DFT results

Compound & Space group & Case & Functional & Remark & Result \\
\hline
wurtzite GaN & P63mc & interstitial N, net spin 1 μB at charge 0 and 0 μB at charge -1 & HSE06 + one-dimensional multiphonon theory & other routes probably dominate; such values missed their lab check badly, and real capture can be far faster & direct multiphonon hole capture cross-section at 450 K, charge state -1 2.2e-23 cm²; nonradiative hole capture coefficient at 300 K, direct multiphonon emission, for a centre initially in charge state -1 2.4e-17 cm³/s; local Arrhenius activation energy of the cross-section for capturing a hole at charge -1, near 300 K 0.11 eV \\
4H-silicon carbide & - & sulfur on the silicon site (S_Si), on the quasi-cubic site of Si, net spin 1 μB at charge +1 and 0 μB at charge 0 & HSE06 + one-dimensional multiphonon theory & the same atoms are lower as another defect; other routes probably dominate; such values missed their lab check badly, and real capture can be far faster & direct multiphonon hole capture cross-section at 450 K, charge state 0 5.2e-24 cm²; nonradiative hole capture coefficient at 300 K, direct multiphonon emission, for a centre initially in charge state 0 1.2e-17 cm³/s; local Arrhenius activation energy of the cross-section for capturing a hole at charge 0, near 300 K 0.06 eV \\